DFT results

crystal  system  theory  remark  isotropic ²⁹Si hyperfine coupling a [MHz]  axial ²⁹Si hyperfine coupling b (A∥ = a + 2b) [MHz]
Si-I  (C(Si)–Sb(Si)) defect complex, charge 0, spin 1/2, about C3v symmetry, nucleus: Si with 1 C at 1.94 Å and 3 Si at 2.36 to 2.41 Å, 1.94 Å from the atom with the most spin, mean of 3 alike  hybrid DFT (HSE06)  the isotropic part lacks core polarization  11.3  -0.58